Crystal	Space group	Case	Theory	Remark	Result
am-InGaZnO4	-	O atom (bonded to 1 In, 1 Ga and 2 Zn; 3.50 Å from the defect) at an O vacancy holding two H (charge +2; as one H on metal and a hydroxyl; the missing O was bonded to 2 In, 1 Ga and 1 Zn; nearest metals Ga at 2.0 Å, In at 2.2 Å, Zn at 2.5 Å, In at 2.5 Å and Zn at 3.2 Å)	r2SCAN meta-GGA	not checked against measurements; a learned potential made the glass; without the cell's charged background, about 0.2 eV higher per unit of positive charge; with the core hole its sign may differ	initial-state contribution to the O 1s binding energy shift from the average over O atoms in the defect-free film 0.57 eV; ΔEB(O 1s, initial state) with respect to the same site in the defect-free cell -0.17 eV
tetraboron carbide (B4C)	Cm, #8	Sb substituting for C, 2a site, CN = 6 (B), d_avg = 1.74 Å	r2SCAN with HSE06 band edges	this method missed its lab check	upper limit of the stable charge-state range 1 e; lowest charge state that is stable -1 e
H dopant on the O site at the 180° (010) domain wall in orthorhombic Pca2_1 HfO2	-	tetragonal mode in phase across the wall, in-register polar layers, +1 charge state, defect position (0.25, 0.75, 0.25) in nonpolar parent cell units, O site of coordination number 3, one defect every 53 Å² of wall	r2SCAN on r2SCAN+rVV10 geometries	not checked against measurements; uncorrected for its images' field, which can attract the wall	binding energy between defect and domain wall, Eb > 0 for attraction 0.045 eV; absolute difference in defect energy between the two domains 0.006 eV
gas-phase reaction Al(CH3CH(CH3)O)(CH3)2 → AlH(CH3)2 + CH3C(CH3)O	-	-	rev-vdW-DF2//PBE0-D3(BJ)	the same calculation in ωB97M-V missed its lab check	enthalpy change for the reaction at 298 K 177.8 kJ mol⁻¹
gas-phase reaction SiF3(OtBu) → SiF2(OtBu) + F	-	-	a collision-limit estimate on ωB97M-V//PBE0-D3(BJ)	not checked against measurements	upper-limit estimate of log10(k∞ / s⁻¹) at T = 200 °C -58.0; upper-limit estimate of log10(k∞ / s⁻¹) at T = 300 °C -44.8; upper-limit estimate of log10(k∞ / s⁻¹) at T = 400 °C -35.5
an O vacancy with added H near the interface of amorphous SiO2 on amorphous InGaZnO4	-	0.3 Å into the amorphous SiO2 from interface 1	HSE06 hybrid DFT	one site in one model; a nearby site is lower; a lower state of another sort isn't counted; the passivant doesn't stay bonded at the defect; its depth differs with its charge; not checked against measurements	energy to release H to an interstitial site 4.1 Å into amorphous SiO2, Fermi level at the VBM of amorphous InGaZnO4 0.44 eV
MoO2Cl2 adsorbed on Mo(110) precovered with 10.7 H per nm²	-	1.12 nm² cell	rev-vdW-DF2	this method missed its lab check on clean surfaces; the layer rearranges into a higher form than its reference, and a lower one may exist; it may split as it lands	surface binding energy of the adsorbate, Eb (negative if bound) -3.94 eV; ΔE_ads relative to the clean surface (positive = weaker adsorption) 1.05 eV
near-interface C dangling bond with three Si neighbours in SiO2 on the polar 4H-SiC surfaces	-	0.8 Å into the 4H-SiC from interface 2, the C face, (000-1), of 4H-SiC against SiO2, total charge 0, reaction: C• + H2 → C-H + H	LC-ωPBE	one path at one site in one model; the same calculation in HSE06 missed its lab check	ΔE‡ (forward) 0.20 eV
an isolated pair of neutral Ag and Os atoms	-	lowest electronic state found, spin-unrestricted	scalar-relativistic r2SCAN	-	number of unpaired electrons (nα − nβ) at r = 0.4 Å 5; number of unpaired electrons (nα − nβ) at r = 0.45 Å 3; number of unpaired electrons (nα − nβ) at r = 0.5 Å 1; number of unpaired electrons (nα − nβ) at r = 0.7 Å 3; number of unpaired electrons (nα − nβ) at r = 0.8 Å 3; number of unpaired electrons (nα − nβ) at r = 0.9 Å 3
formation of [In(C3H6NO3)(H2O)4]²⁺ and 2 H2O from [In(H2O)6]³⁺ and C3H6NO3⁻ in aqueous solution	-	ligand, in any protonation state: L-serinate	r2SCAN-D4/SMD//B3LYP-D4 with no outer waters	the same calculation in ωB97M-V/SMD missed its lab check; the method's mean absolute error on like measurements is 8.8 log units	lg K for complex formation at 25 °C 19.4
Hf(OtBu)4 adsorbed on β-Si3N4(0001) with 6.0 NH2 and 6.0 NH per nm²	-	coverage 0.67 per nm², intact	r2SCAN+rVV10	-	surface distortion energy 0.03 eV; adsorbate deformation energy 0.10 eV; interaction energy of the strained adsorbate and surface in the distortion/interaction analysis -1.06 eV; adsorption energy contribution from nonlocal vdW correlation -0.81 eV
quartz (silicon(IV) oxide)	P3_221, #154	Br substituting for O, spin magnetic moments of 0 and 1 μB in charge states +1 and 0, respectively	HSE06 hybrid DFT	one vibration describes it poorly; from an extrapolated curve; such barriers missed their lab check, and real ones can be far lower	classical activation energy for electron capture at charge +1, from the CC diagram 0.35 eV; Marcus electron-capture barrier, q = +1 0.13 eV; Marcus hole-capture barrier, q = 0 0.24 eV
carborundum (SiC)	P6_3mc, #186	substitutional Tl on the Si site at the (3,1) single Shockley stacking fault on the (0001) plane, 4H structure, stacking in Zhdanov notation toward the Si-polar face, net charge -1, ΔE = E(site) − E(bulk h site on the polar fault's lower-energy side)	r2SCAN (VASP)	not checked against measurements; uncertain by about 0.005 eV from the potential step across the fault	relative defect energy ΔE at a cubic (k) site 0.9 Å from the fault mid-plane towards the anion-polar face 0.021 eV; site energy at 1.6 Å from the fault center toward the cation face (hexagonal stacking) -0.070 eV; relative defect energy ΔE at a cubic (k) site 3.5 Å from the fault mid-plane towards the anion-polar face 0.095 eV; site energy at 4.1 Å from the fault center toward the cation face (hexagonal stacking) 0.000 eV; relative defect energy ΔE at a cubic (k) site 13.5 Å from the fault mid-plane towards the anion-polar face 0.096 eV
amorphous HfO2 surface bearing 6.7 OH groups per nm²	-	reaction Hf(NMe2)4 → HfC8H24N4(H)* (in which the surface's O-H bond parts, with what it took from the surface in brackets; Hf(NMe2)4 = tetrakis(dimethylamido)hafnium) at a full inhibitor layer of ethanol (bound by EtOH + OH* → C2H5O* + H2O; 5.9 per nm²), less one molecule per cell,, surface cell area 1.19 nm²	r2SCAN+rVV10	not checked against measurements; a product has no bond to the surface, and might desorb; one patch of a glass that a learned potential made	final-state energy with products adsorbed, relative to reactants at infinite separation -0.23 eV
Cl in place of one Si atom 5.1 Å below the Si-terminated C49-TiSi2(021) surface	-	axes a < c < b	rev-vdW-DF2	the real surface would probably be partly covered by its own adatoms	Δz of Cl from the topmost clean-surface atoms (positive outward) -4.99 Å; off-centre displacement of the chlorine atom 0.10 Å; shortest Cl–Ti distance 2.61 Å; shortest Cl–Si distance 2.69 Å; Bader charge on Cl -0.74 e; largest shift in a host atom's position 0.24 Å
amorphous Ga2O3	-	O atom (bonded to 3 Ga at 1.85 to 2.16 Å), defect-free, quenched sample 1	HSE06 on r2SCAN geometries	such values missed their lab check; a learned potential made the glass	electric quadrupole coupling constant C_Q of the O-17 nucleus -4.89 MHz